With rev-vdW-DF2, we obtain for the reaction RhO(EtCp)* → RhO* + (EtCp)* on Rh(211) (remark: this method missed its lab check; a bond is so stretched that an adsorbate may be little more than its pieces) an activation barrier from the adsorbed reactant of 0.37 eV. With RPBE//rev-vdW-DF2, we obtain for CH₃CH(CH₃)OH* → CH₃CH(CH₂)OH* + H* on Mo(110) already carrying 5.3 × 10¹⁴ I adatoms/cm² (1.12 nm² cell) (remark: the barrier may be too high, as the path starts above the reactants' lowest state; the reactant is unbound in this method, so this means little) an activation barrier from the adsorbed reactant of 1.49 eV. Calculations on the reaction HCO* → CO* + H* on Al-terminated D023-ZrAl₃(110) with rev-vdW-DF2 (remark: this method missed its lab check; the barrier may be too low, as DFT didn't follow the whole path) yield an activation barrier from the adsorbed reactant of 1.15 eV. With rev-vdW-DF2, we obtain for the reaction Ir(C2H4)2(Cp)* → Ir(C2H4)(Cp)* + C2H4* on Ir(111) precovered with 7.4 O per nm² (1.61 nm² cell) (remark: this method missed its lab check on clean surfaces' barriers; the barrier may be far too high, as the path may not begin at the reactant's lowest pose; DFT didn't follow the whole path) an activation barrier from the adsorbed reactant of 1.28 eV. With rev-vdW-DF2, we obtain for the reaction Ru(acac)2* → Ru(CH3C(O)CHC(CH2)O)(acac)* + H* on Al/Ru-terminated RuAl(110) (acac: acetylacetonate) (remark: this method missed its lab check) an activation barrier from the adsorbed reactant of 0.56 eV. With optB88-vdW//rev-vdW-DF2, we obtain for breakdown of CHCHCHCHC already adsorbed on platinum (111) into CHCHCHC* and CH* (remark: the same calculation in rev-vdW-DF2 missed its lab check) an activation barrier from the adsorbed reactant of 1.27 eV. With optB88-vdW//rev-vdW-DF2, we obtain for the reaction Al(N(CH3)2)2(iPr-amd)* → Al(N(CH3)2)2* + iPr-amd* on Al-terminated Ni2Al3(10-11) (iPr-amd: N,N'-diisopropylacetamidinate) (remark: the same calculation in rev-vdW-DF2 missed its lab check) an activation barrier from the adsorbed reactant of 1.24 eV and an energy of the transition state relative to the gas-phase reactant of -1.37 eV. Calculations on the reaction AlH2(N(CH3)3)* → AlH2* + N(CH3)3* on Al/Cu-terminated θ-CuAl2(101) with r2SCAN+rVV10//rev-vdW-DF2 (remark: the same calculation in rev-vdW-DF2 missed its lab check) yield an activation barrier from the adsorbed reactant of 0.87 eV. Calculations on the reaction Ru(C6H6)(tmm)* → Ru(CH2C(CH)CH2)(C6H6)* + H* on Ru(0001) precovered with 7.5 NH per nm² (1.59 nm² cell, tmm: trimethylenemethane) with optB88-vdW//rev-vdW-DF2 (remark: the same calculation in rev-vdW-DF2 missed its lab check on clean surfaces' barriers; the layer has a lower arrangement that the search missed) yield an activation barrier from the adsorbed reactant of 0.75 eV and an energy of the transition state less that on the clean surface, both relative to the gas of 0.93 eV. With optB88-vdW//rev-vdW-DF2, we obtain for Cl loss from adsorbed cyclo[C(CH₃)(SiCl₂)CHCHCHCH] to give adsorbed cyclo[C(CH₃)(SiCl)CHCHCHCH] and adsorbed Cl on Sc/Si-terminated ScSi(010) (axes ordered c < a < b) (remark: the same calculation in rev-vdW-DF2 missed its lab check; the saddle is mainly another motion than the bond's breaking; further bonds break past the saddle; the top lies below the separated reactants or products) an activation barrier from the adsorbed reactant of 0.04 eV. With optB88-vdW//rev-vdW-DF2, we obtain for SiH₃CH₃* scission to SiH₂CH₃* + H* over Ni-terminated δ-phase Ni₂Si (100) (lattice axes b < a < c) carrying 2.9 preadsorbed PF₃ per nm² (1.05 nm² cell) (remark: the same calculation in rev-vdW-DF2 missed its lab check on clean surfaces' barriers; it may split as it lands; the layer rearranges into a higher form than its reference, and a lower one may exist) an activation barrier from the adsorbed reactant of 0.29 eV. With RPBE//rev-vdW-DF2, we obtain for the reaction CoCp(CO)2* → CoCp(CO)* + CO* on Si-terminated CoSi2(111) precovered with 3.4 (Cp) per nm² (1.49 nm² cell) (remark: the barrier may be far too high, as the path may not begin at the reactant's lowest pose; the layer rearranges into a higher form than its reference, and a lower one may exist; the search may have missed a lower arrangement of the layer; the reactant is unbound in this method, so this means little) an activation barrier from the adsorbed reactant of 2.58 eV. With RPBE//rev-vdW-DF2, we obtain for CH₃Cl* → CH₃* + Cl* on η2-CuAl(001) (Al/Cu-terminated, axis convention b < c < a) an activation barrier from the adsorbed reactant of 0.59 eV and an energy of the transition state relative to the gas-phase reactant of 0.60 eV. Calculations on ZrF₃(ads) → ZrF₂(ads) + F(ads) on clean Si-terminated ZrSi₂(021), axes c < a < b with optB88-vdW//rev-vdW-DF2 (remark: the same calculation in rev-vdW-DF2 missed its lab check) yield an activation barrier from the adsorbed reactant of 0.97 eV. With RPBE//rev-vdW-DF2, we obtain for the dissociation of adsorbed ScI₃ into adsorbed ScI₂ and I on Al/Sc-terminated Al₃Sc(111) with 10.3 preadsorbed H atoms per nm² (1.16 nm² cell) (remark: the barrier may be too high, as the path starts above the reactants' lowest state; the saddle has no imaginary mode on a rigid slab) an activation barrier from the adsorbed reactant of 0.95 eV, an energy of the transition state relative to the gas-phase reactant of -0.47 eV and an energy of the transition state less that on the clean surface, both relative to the gas of 1.08 eV. With rev-vdW-DF2, we obtain for MoCl₅* → MoCl₄* + Cl* over Si-terminated Mo₃Si(110) in the presence of 5.9 CH₃ per nm² (1.35 nm² cell) (remark: this method missed its lab check on clean surfaces' barriers; the layer rearranges into a higher form than its reference, and a lower one may exist) an activation barrier from the adsorbed reactant of 0.44 eV, an energy of the transition state relative to the gas-phase reactant of -1.93 eV and an energy of the transition state less that on the clean surface, both relative to the gas of 1.59 eV.